NbSi₄C₂Ge₃ (space group No. 44) was studied in r2SCAN, where its mean atomic volume equals 16.5 Å^3/atom.
Within PET-OMat-S (machine-learned potential), CdSnZn₂Te₄ (space group No. 82) is found to have a mean atomic volume of 35.1 Å^3/atom.
BaRh6Si4 (space group P-6m2) was studied in PBEsol, where its mean atomic volume equals 14.8 Å^3/atom.
Pd2AuSbSn (space group P3m1) was studied in r2SCAN, where its mean atomic volume equals 19.8 Å^3/atom.